Formula; Symmetry; System; Functional; Remark; Result
Y3Ag3Si2Ge; P-62m; -; PET-OMat-S (machine-learned potential); -; "modulus of rigidity (Hill average) 47.09 GPa; aggregate Young's modulus Y (VRH) 119.0 GPa; elastic stiffness constant C11 135.4 GPa; elastic stiffness constant C12 44.54 GPa; elastic stiffness constant C13 66.60 GPa; elastic stiffness constant C33 131.9 GPa"
Co2RhSc3; P4/mmm; (110) face, slab thickness = 8.8 Å; vdW-DF; -; net spin moment 0.08 μB per atom
InGa4AsSb4; Imm2; -; PET-MAD-S 1.6 (machine-learned potential); -; θD from elastic constants 249.3 K
La4N2O3; C2/m; neutral point defect O_i, 45-atom simulation cell; r²SCAN; -; largest displacement magnitude among host-lattice atoms 0.166 Å
ZrRuCoGa; F-43m; -; HSE03; -; electronic DOS in a window of about ±0.4 eV centered on the Fermi energy 0.086 states/eV per atom
ZnCd2Se3; Imm2; (010) face, slab thickness = 18.9 Å; HSE06; -; "average nearest-neighbor distance ⟨dNN⟩ 2.525 Å; z_max − z_min of the slab's atomic positions 17.11 Å; smallest interatomic separation 2.439 Å"
ULaAs2; P4/mmm; -; r²SCAN; doubtful: the run may have ended in a false, metastable or unconverged electronic or spin state; net spin moment 0.70 μB per atom
Pd3Sc2Mg; P-3m1; (10-10) face, slab thickness = 4.0 Å; PBEsol; -; surface energy σ 1.50 J m⁻²
Rh8Ir; I4/mmm; (001) face, slab thickness = 5.7 Å; HSE06; doubtful: it includes the strain energy of another functional's geometry; surface energy σ 2.73 J m⁻²
In3Ca2; Fdd2; (100) face, slab thickness = 8.1 Å; HSE06; -; vacuum work function 3.40 eV
Co7Fe; P-6m2; (11-20) face, slab thickness = 4.9 Å; r²SCAN; -; net spin moment 2.04 μB per atom
Rh9TaPu2; P-3m1; -; r²SCAN; -; θD from elastic constants 351.2 K